Task: estimate the r²SCAN+rVV10 result for the band of the Si-H stretch of SiH bonded to three Si (3 modes per cell) at the reacting site after the step SiH2Cl2(g) → SiHCl2* + H* (at two bonded surface atoms (bare Si and bare Si)) on otherwise H-saturated Si(110) surface (1.3 nm² cell) (remark: the product may have lower forms).
Answer: lower end of the band's harmonic frequency range 2158 cm⁻¹ and harmonic frequency ω of the band's highest-frequency mode 2169 cm⁻¹

Q: What does r²SCAN+rVV10 give for the band of the antisymmetric C-H stretch of CH3 bonded to C (2 modes per cell) at the reacting site after the step O-H* + Si(nPr)(OMe)3 → O-Si(nPr)(OMe)2* + MeOH on α-cristobalite SiO2(101) slab bearing 4.9 single silanols (≡Si-OH) per square nanometer of surface (1.6 nm² cell) (remark: such values missed their lab check in r2SCAN+rVV10; the product may have lower forms)?
A: The lower end of the band's harmonic frequency range is 3080 cm⁻¹, the harmonic frequency ω of the band's highest-frequency mode is 3098 cm⁻¹, the harmonic wavenumber for polarization perpendicular to the surface is 3082 cm⁻¹ and the harmonic frequency for in-plane polarization is 3094 cm⁻¹.